{"compound": "O vacancy in the interfacial region between Al2O3 and the As-terminated In0.5Ga0.5As(001) substrate", "system": "1.8 Å deep in a-Al2O3 from interface 1 (top As-terminated (001) surface of In0.5Ga0.5As)", "method": "HISS", "remark": "one site in one model; one charge is only metastable; the carrier is trapped on other atoms nearby; the same calculation in HSE06 missed its lab check", "thermodynamic charge transition level ε(+1/0) referenced to the In0.5Ga0.5As valence band maximum [eV]": -0.17}